We ran PBEsol ΔSCF on r²SCAN+rVV10 geometries on a surface Si atom (bonded to 3 Si, and to C of the adsorbate; 0.4 Å below the adsorbate-free surface's top heavy atom) beside intact adsorbed Co(CO)3(NO) on bare Si(100), with buckled dimers (p(2×2)) (coverage 0.85 per nm²) (remark: its lab check passed, but had no case like this) and found that its Si 2p3/2 BE (vs. E_vac of the adsorbate-free surface, one-point calibration to experiment) is 104.65 eV and its Si 2p3/2 binding energy shift relative to the substrate peak is 0.31 eV.
We ran r²SCAN ΔSCF on r²SCAN+rVV10 geometries on a surface Si atom (bonded to F and 2 O, and to O of the adsorbate; 1.2 Å below the adsorbate-free surface's top heavy atom) beside reacted butanal (inserted into a surface Si-O bond) on F/a-SiO₂ at 4.1 F atoms nm⁻² (θ = 0.69 nm⁻²) (remark: its lab check passed, but had no case like this; one small patch, and a learned potential made the glass; the surface is metastable, as it has a lower form; other products may be lower) and found that its Si 2p3/2 BE (vs. E_vac of the adsorbate-free surface, one-point calibration to experiment) is 109.42 eV, its Si 2p3/2 binding energy shift relative to the substrate peak is -0.08 eV, its ΔBE_initial(Si 2p3/2) vs. substrate peak is -0.29 eV and its Si 2p3/2 XPS shift due to final-state effects, measured from the substrate's own peak is 0.21 eV.